Calculated properties

transition-state theory on r²SCAN+rVV10 predicts that the reaction N-H* + GaMe3 → N-GaMe2* + CH4 (first ligand exchange) on α-cristobalite SiO<sub>2</sub>(101) functionalized with 4.9 NH<sub>2</sub> groups per square nanometer (1.63 nm² surface cell) (remark: this method missed its lab check on barriers; the surface is metastable, as it has a lower form) has a log_10 r for barrier crossing from the gas phase (r in s⁻¹ per unoccupied site, p = 1 Torr, T = 200 °C) of -2.0, a log_10 r for barrier crossing from the gas phase (r in s⁻¹ per unoccupied site, p = 1 Torr, T = 300 °C) of -1.6, a log_10 r for barrier crossing from the gas phase (r in s⁻¹ per unoccupied site, p = 1 Torr, T = 400 °C) of -1.3, a log10 of the first-order rate constant in s⁻¹ for barrier crossing from the adsorbed state at 100 °C of -4.2, a log10 of the first-order rate constant in s⁻¹ for barrier crossing from the adsorbed state at 200 °C of -0.6 and a log10 of the first-order rate constant in s⁻¹ for barrier crossing from the adsorbed state at 300 °C of 1.7.